First-principles data

* diffusion of antimony in bulk ruthenium: PBEsol (remark: the same calculation in r2SCAN missed its lab check) substitutional Sb energy relative to the most stable Sb site there 0.00 eV, relative energy of the substitutional Sb–vacancy pair on Ru sites, referenced to the most stable Sb state there 2.36 eV